First-principles data

AgCuS(1 0 0) surface [Pnma], 15.9 Å film by GGA-PBEsol => surface energy per unit area 0.69 J/m2
Ca2PtRh3 [R-3m], substitutional Ni on the Rh site, 1 in 12 by r²SCAN => average DOS within approximately ±0.4 eV of the Fermi level 0.737 states/eV per atom
Bi2PdZr6 [P31m], substitutional Pb on the Bi site, 1 in 6 by r2SCAN+SOC => average DOS within approximately ±0.4 eV of the Fermi level 0.732 states/eV per atom
C5Hf4V [I4/mmm] by r2SCAN+SOC => average DOS within approximately ±0.2 eV of the Fermi level 0.279 states/eV per atom
GaPd6Sr2 [C2/m] by BEEF-vdW => cell volume per atom 20.2 A^3/atom
P2TiW [P-3m1] by GGA-PBEsol => E_f -0.87 eV atom⁻¹
NbNiSi [Pnma] by HISS => theoretical E_g 0.00 eV
Ba2GaSnAs [P21/m] by HSE12 => conduction-band effective mass 0.39 m_0
HfSn2S3Se3, sheet by r²SCAN (remark: doubtful) => ionization potential 6.33 eV
CuPd [R-3m], neutral C in an interstitial position, 32-atom cell by GGA-PBEsol => average DOS within approximately ±0.4 eV of the Fermi level 0.502 states/eV per atom
CCrHfN [Cm] by HISS => theoretical max. energy gap near E_F 0.721 eV, theoretical occupied-unoccupied gap 0.721 eV, highest spin moment of any atom 2.622 μ_B
TlCuS [P4/nmm], Zn substituting for Cu, 1 in 8 by HSE (remark: doubtful: it includes the strain energy of another functional's geometry) => energy of substitution 0.15 eV
Sn3Ge3N8 [Imm2] by SevenNet-l3i5+D3(BJ) (machine-learned potential) => E_f 0.00 eV atom⁻¹
ordered Sn0.5Ge0.5Te [C2], substitutional Bi on the Sn site (site 2 of 3), 1 in 9 by r²SCAN (remark: doubtful) => energy of substitution 0.68 eV
Ge4MoTi(1 1 0) surface [F222], 6.4 Å film by r²SCAN => ⟨d_NN⟩ 2.513 Å, film thickness t from the outermost nuclear positions 6.130 Å, separation of the closest pair of atoms 2.481 Å
FeIn7Se8 [Cm], far pair by LDA (remark: doubtful: the moment doesn't fit the electron count, so bands are partly filled on this k-mesh) => net magnetic moment of the simulation cell (spin only) 7.56 μ_B, highest spin moment of any atom 2.999 μ_B
AuSiY [P-6m2] by MS1 (remark: doubtful: it includes the strain energy of another functional's geometry) => E_f -0.89 eV atom⁻¹
C8Hf2Nb5Sc [P1], close pair by r2SCAN+SOC (remark: doubtful: it includes the strain energy of another functional's geometry) => pair interaction energy (negative = attractive) -0.085 eV
EuGe2Mg2 [Fmmm] by r²SCAN => average DOS within approximately ±0.4 eV of the Fermi level 0.870 states/eV per atom, spin polarisation of the electronic states near the Fermi level 74.69 %, highest spin moment of any atom 6.529 μ_B
AuPtW [P4/nmm] by GGA-PBEsol => frequency of the lowest Γ-point optical mode (negative values denote imaginary frequencies) 40.85 cm-1
CaMg11Pd [C2/m], substitutional Cd on the Mg site (next to 10 Mg), 9.09% Cd by SOGGA => average DOS within approximately ±0.4 eV of the Fermi level 0.457 states/eV per atom
Co3Pt2Al, (110) film, about 8 Å thick ({110} on the underlying tetragonal axes) by HSE (remark: doubtful) => work function Φ 4.59 eV
ordered PtS0.5Se1.5, neutral antisite S on the Se sublattice (site 6 of 6) in a sheet, 36-atom cell by GFN1-xTB (tight binding) => theoretical max. energy gap near E_F 1.076 eV, theoretical occupied-unoccupied gap 1.076 eV
Fe4Ge2Yb(1 0 0) surface [P4_2/mnm], 7.1 Å film by HSE03 (remark: doubtful) => work function Φ 4.47 eV